At the r2SCAN level, Pb2CaBa3O8 (P-3m1, trigonal) shows a formation energy of -2.15 eV/atom. According to MS-B86bl, MoTaAsP (Imm2, orthorhombic) (remark: doubtful: it includes the strain energy of another functional's geometry) has a formation energy of -0.57 eV/atom. At the MACE-MPA-0 (machine-learned potential) level, ZrHfGeO6 (P3m1, trigonal) shows a formation energy of -2.76 eV/atom. At the PET-OMat-S (machine-learned potential) level, KYCl2Br2 (R3m) shows a formation energy of -2.12 eV/atom.